DFT results

Task: estimate the r2SCAN result for NbNiSn [F4̄3m, cubic].
Answer: ΔHf -0.2 eV/atom

Q: What does r²SCAN+rVV10 give for W3Cl2F14 [P-1]?
A: The ΔHf is -2.6 eV/atom.

Task: estimate the HSE06 result for TlNb₃O₈ [C2/m, monoclinic].
Answer: calculated lowest direct bandgap 3.63 eV and calculated band gap in the presence of spin-orbit coupling 3.30 eV

Task: estimate the a fit to the RPA's screening (on r²SCAN's bands) result for ordered K₁.₂Li₀.₈BaMgH₆ [P1, triclinic].
Answer: inverse screening length 1.19 Å⁻¹

Q: What does r2SCAN give for the CsHfVO₅ (0 1 1) surface [Pna2₁, orthorhombic] (remark: may be polar)?
A: The surface energy is 0.8 J/m².

Q: What does HSE06 give for Sr8Bi3SbTe2 [C2]?
A: The calculated E_gap is 1.7 eV.

Task: estimate the r2SCAN result for TiCuAg₂ [P4/nmm, tetragonal].
Answer: atomic volume 16 A^3/atom

Task: estimate the r2SCAN result for NiZnAs [Pnma, orthorhombic].
Answer: bulk modulus B 116 GPa

Q: What does r2SCAN give for ThZrO4 [C2/c]?
A: The magnetization M is 0.0 Bohr magnetons per atom.

Q: What does r2SCAN give for the (001) surface of LiCaAlN2 [P-1]?
A: The surface energy is 1.6 J/m².

Task: estimate the r2SCAN result for Pt₃Cu₂B [P4₃32, cubic].
Answer: magnetization M 0.0 Bohr magnetons per atom

Q: What does r2SCAN give for the Ta₄RePt₂ (3 0 2̄) surface [P2₁/m, monoclinic]?
A: The work function φ is 4.7 eV.

Q: What does r²SCAN+D4 give for YCuI₄ [C2/m, monoclinic]?
A: The theoretical density is 4.94 g cm⁻³ and the ΔE vs. competing phases is 35 meV atom⁻¹.

Q: What does HSE06 give for GaGeH₃CO₃ [R3̄, rhombohedral]?
A: The calculated lowest direct bandgap is 5.58 eV.

Q: What does r2SCAN give for a neutral O vacancy defect (v(O)) in Zr₁₅GeO₃₂ [P1, triclinic] (O-rich)?
A: The formation energy E_f is 4.4 eV.

Task: estimate the r2SCAN result for orthorhombic Sb₂O₃ [Pccn, orthorhombic].
Answer: energy gain upon hole self-trapping 0.13 eV and depth of the hole polaron level 0.81 eV